Simulation summary

PBEsol run on Au3 Cu1 Ni2 Pt6 Rh4 (space group P1, no. 1) (remark: doubtful) finished: magnetic moment per atom = 0.2 μ_B/atom
r²SCAN run on Co4 Ir1 Ta1 (space group F-43m, no. 216) finished: magnetic moment per atom = 1.2 μ_B/atom
LDA (VWN) run on Eu3ScPt4 (space group P4/mmm) finished: magnetic moment per atom = 2.5 μ_B/atom
r²SCAN run on Cr2 Mo1 N4 Ti1 (space group Pmm2, no. 25), at 4.5 GPa finished: magnetic moment per atom = 0.7 μ_B/atom
HSE06 run on CoRh4Ni2Cu (space group P4mm) finished: magnetic moment per atom = 1.0 μ_B/atom
PBEsol run on Al1 Br6 Ti1 (space group R-3, no. 148) finished: magnetic moment per atom = 0.1 μ_B/atom
PBEsol run on manganese aluminum germanide (space group Pmmn, no. 59), ++−− spin pattern finished: magnetic moment per atom = 0.0 μ_B/atom; vs experiment: MnAlGe (Cu2Sb type, P4/nmm): saturation moment per atom 0.567 μB (spontaneous moment)
HSE06 run on Co2 Fe1 Rh1 (space group Pnma, no. 62) (remark: doubtful: it relaxed to a cell whose proportions differ from the given one's by over 8%) finished: magnetic moment per atom = 2.1 μ_B/atom
HSE06 run on Cu2 P2 U1 (space group P-3m1, no. 164), (10-10)-plane biaxial strain: +0.75% finished: magnetic moment per atom = 0.4 μ_B/atom
HSE06 run on CoGaB2O6 (space group R-3), spins alternating (0001) planes finished: magnetic moment per atom = 0.0 μ_B/atom
LDA+U run on Cr1 F6 Pb1 (space group R-3m, no. 166) finished: magnetic moment per atom = 0.2 μ_B/atom
TPSS run on TiCoCu (space group I4mm), at 7.5 GPa finished: magnetic moment per atom = 0.2 μ_B/atom